HSE06 run on Ge vacancy near the Ge/Si(001) interface with the Ge pseudomorphic, 8.0 Å into Ge from interface 1, 4-fold Ge-coordinated site (remark: one site in one model; this method missed its lab check) finished: energy of the 0/-1 charge transition level above the valence-band maximum of germanium = 0.08 eV, E_C − E_t (0/-1, Ge) = 0.37 eV, energy of the 0/-1 charge transition level above the valence-band maximum of silicon = 1.04 eV, E_C − E_t (0/-1, Si) = 0.09 eV, energy of the -1/-2 charge transition level above the valence-band maximum of germanium = 0.27 eV, E_C − E_t (-1/-2, Ge) = 0.17 eV